Formula & Space group & Theory & Remark & Formation energy from the elements [eV atom⁻¹] \\
\hline
Sr₂LaRuO₆ & P1̄ & TM & doubtful: it includes the strain energy of another functional's geometry & -2.46 \\
KIBr6 & P-1 & WC & doubtful: it includes the strain energy of another functional's geometry & -0.67 \\
Cu₈Al & I4/mmm & hybrid DFT (HSE06) & - & -0.08 \\
TiNbGa₂As₂ & P4mm & revTPSS & doubtful: it includes the strain energy of another functional's geometry & -0.54 \\
Cs₂MgSnSe₄ & I4̄2m & WC & - & -0.99 \\
Mg₃Zn₂Se₂Te₃ & Imm2 & MACE-MPA-0 (machine-learned potential) & - & -0.81 \\
Sb₂Ga₂SSe₅ & Cm & rev-vdW-DF2 & - & -0.37 \\
LaVGeN & P4/nmm & DFT-PBEsol & - & -0.83 \\
Sn3Se4Te2 & P3m1 & TM & doubtful: it includes the strain energy of another functional's geometry & -0.14 \\
CaTiAs2O8 & C2/m & DFT-PBEsol & - & -2.12 \\
CaPdGa2Ge & I4mm & hybrid DFT (HSE06) & - & -0.68 \\
ordered Ge₀.₅Si₀.₅C & R3m & SCAN & doubtful: it includes the strain energy of another functional's geometry & 0.28 \\